DFT results

RPBE ΔSCF on r2SCAN+rVV10 geometries run on Mo(110) (clean surface), W atom (in F3W; bonded to 3 F, and to 2 Mo of the surface) of the adsorbed product of the step WF4* → WF3* + F* (earlier: WF6 dissociates at its bond to F, then the fragment gives F to the face), coverage 0.89 per nm² (remark: its lab check passed, but had no case like this; its calibration, in a metal, may not carry over; the product may have lower forms; less sure for a transition metal in a compound) finished: W 4f7/2 BE (vs. E_F, one-point calibration to experiment) = 31.93 eV
r2SCAN ΔSCF on r2SCAN+rVV10 geometries run on Rh(111) (clean surface), W atom (in C5O5W; bonded to 5 C and O, and to 3 Rh of the surface) of the adsorbed product of the step W(CO)5* → W(CO)4* + CO* (earlier: W(CO)6 dissociates at its bond to CO), coverage 1.01 per nm² (remark: its lab check passed, but had no case like this; its calibration, in a metal, may not carry over; the product may have lower forms; less sure for a transition metal in a compound) finished: W 4f7/2 BE (vs. E_F, one-point calibration to experiment) = 31.18 eV
RPBE ΔSCF on r2SCAN+rVV10 geometries run on W(110) (clean surface), surface W atom (bonded to 10 W, and to S of the adsorbate; level with the adsorbate-free surface's top heavy atom; one of 2 alike) beside reacted HexSH (split into C6H13S (on W) and H (on W)), coverage 0.88 per nm² (remark: its lab check passed, but had no case like this; other products may be lower) finished: W 4f7/2 BE (vs. E_F, one-point calibration to experiment) = 31.17 eV, binding energy offset of the tungsten 4f7/2 photoemission peak from the substrate's own peak = -0.22 eV
HSE06 ΔSCF on r2SCAN+rVV10 geometries run on bare, unpassivated (100) MgO, W atom (bonded to 6 C, and to Mg of the surface) of intact adsorbed W(CO)6, coverage 0.71 per nm² (remark: its lab check passed, but had no case like this; its calibration, in a metal, may not carry over; less sure for a transition metal in a compound) finished: tungsten 4f7/2 ionisation energy referred to the adsorbate-free surface's vacuum level after calibration against a single measured line = 35.94 eV
LAK ΔSCF on r2SCAN geometries run on amorphous SiO2 between W(110) electrodes with 1.8 more O per nm², W atom (bonded to 2 O at 2.04 to 2.25 Å and 7 W at 2.60 to 3.19 Å; in the electrode's outer plane) in a stack (remark: atoms' shifts narrowly missed their lab check; one small model of the interface; the stack has a lower, rebuilt form) finished: W 4f7/2 BE (vs. E_F, calibrated to one measured line) = 31.23 eV, relative W 4f binding energy (mean line inside the electrode set to zero) = 0.05 eV
r2SCAN ΔSCF on r2SCAN+rVV10 geometries run on Cu(111) (clean surface), W atom (bonded to 6 C) of intact adsorbed W(CO)6, coverage 1.14 per nm² (remark: its lab check passed, but had no case like this; its calibration, in a metal, may not carry over; at best metastable, as a reacted form is lower; less sure for a transition metal in a compound) finished: W 4f7/2 BE (vs. E_F, one-point calibration to experiment) = 31.94 eV
r2SCAN ΔSCF run on amorphous Al2O3 between W(110) electrodes with 6.2 more O per nm², W atom (bonded to 2 O at 2.03 to 2.17 Å and 8 W at 2.62 to 3.20 Å; 4.6 Å from the defect's centre; in the electrode's outer plane) at Cl on O's site (1.8 Å into the amorphous Al2O3 from the electrode's outer plane) in a stack (remark: atoms' shifts narrowly missed their lab check; one small model of the interface; the stack has a lower, rebuilt form; includes a wider rearrangement of the stack; atoms move off their sites) finished: W 4f7/2 BE (vs. E_F, calibrated to one measured line) = 31.14 eV, ΔE_B(W 4f) relative to the electrode-interior average without the defect = 0.02 eV
RPBE ΔSCF on r2SCAN+rVV10 geometries run on bare Pnma-NiSi(010) (shortest cell edge along b), W atom (in Cl3OW; bonded to O and 3 Cl, and to Si of the surface) of reacted WOCl4 (split into Cl3OW (on Ni and Si) and Cl (on Si)), coverage 0.89 per nm² (remark: its lab check passed, but had no case like this; the thin slab distorts; the surface is metastable, as it has a lower form; its calibration, in a metal, may not carry over; other products may be lower; less sure for a transition metal in a compound) finished: W 4f7/2 BE (vs. E_F, one-point calibration to experiment) = 32.16 eV
PBEsol ΔSCF on r2SCAN+rVV10 geometries run on bare, unpassivated (110) NiAl, W atom (in C5O5W; bonded to 5 C, and to Al and Ni of the surface) of reacted W(CO)6 (split into C5O5W (on Al and Ni) and CO (on Ni)), coverage 1.08 per nm² (remark: its lab check passed, but had no case like this; its calibration, in a metal, may not carry over; other products may be lower; less sure for a transition metal in a compound) finished: W 4f7/2 BE (vs. E_F, one-point calibration to experiment) = 31.33 eV
r2SCAN ΔSCF on r2SCAN+rVV10 geometries run on Ir(111) (clean surface), W atom (in C4O4W; bonded to 4 C, and to 3 Ir of the surface) of the adsorbed product of the step W(CO)5* → W(CO)4* + CO* (earlier: W(CO)6 dissociates at its bond to CO), coverage 0.98 per nm² (remark: its lab check passed, but had no case like this; its calibration, in a metal, may not carry over; the product may have lower forms; less sure for a transition metal in a compound) finished: W 4f7/2 BE (vs. E_F, one-point calibration to experiment) = 30.96 eV
LAK ΔSCF on r2SCAN geometries run on monoclinic HfO2(010) between W(110) electrodes, W atom (bonded to 2 O at 2.08 to 2.22 Å and 8 W at 2.67 to 3.26 Å; in the electrode's outer plane) in a stack (remark: atoms' shifts narrowly missed their lab check; one small model of the interface) finished: W 4f7/2 BE (vs. E_F, calibrated to one measured line) = 31.23 eV, relative W 4f binding energy (mean line inside the electrode set to zero) = 0.16 eV
PBEsol ΔSCF on r2SCAN geometries run on W(001)/o-Hf0.5Zr0.5O2/W(001) capacitor, W atom (bonded to 1 O at 2.25 Å, 8 W at 2.60 to 3.35 Å and 1 Hf at 3.37 Å; in the electrode's outer plane that the polarization points towards) in a stack (remark: atoms' shifts narrowly missed their lab check; one small model of the interface) finished: W 4f7/2 BE (vs. E_F, calibrated to one measured line) = 30.76 eV, relative W 4f binding energy (mean line inside the electrode set to zero) = -0.28 eV, W 4f BE shift due to initial-state effects, relative to the average BE inside the electrode = -0.09 eV, final-state (screening) contribution to the W 4f binding-energy shift, referenced to the electrode-interior average = -0.19 eV
r2SCAN ΔSCF on HSE06+D3(BJ) geometries run on amorphous HfO2/monolayer WSe2 stack, mean line of the regular W atoms inside the monolayer WSe2 in a stack (remark: one small model of the interface) finished: core-level W 4f7/2 binding energy (from the valence band maximum of monolayer WSe2, calibrated to one measured line) = 31.52 eV